Within r2SCAN, Mn<sub>2</sub>Hg<sub>15</sub>O<sub>3</sub> (space group P1) is found to have a formation enthalpy of -0.47 eV atom⁻¹.

Within r²SCAN+rVV10, HeAlF₃ (space group P6̄2m) is found to have a formation enthalpy of -3.08 eV atom⁻¹.

SrRhSn (space group P4/nmm) was studied in r2SCAN, where its formation enthalpy equals -0.68 eV atom⁻¹.

Within r²SCAN+U, K<sub>2</sub>NaVF<sub>6</sub> (space group Fm-3m) is found to have a formation enthalpy of -3.19 eV atom⁻¹.

Within r2SCAN, CdMnCr<sub>4</sub>Se<sub>8</sub> (space group F-43m) is found to have a formation enthalpy of -0.87 eV atom⁻¹.

V<sub>4</sub>B<sub>5</sub>C (space group Cmcm) was studied in r2SCAN, where its formation enthalpy equals -0.77 eV atom⁻¹.

Cs<sub>2</sub>Au<sub>2</sub>ICl<sub>5</sub> (space group I4mm) was studied in r²SCAN+rVV10, where its formation enthalpy equals -1.21 eV atom⁻¹.

Within r2SCAN, Al<sub>2</sub>GeAs<sub>2</sub>Te (space group R3m) is found to have a formation enthalpy of -0.32 eV atom⁻¹.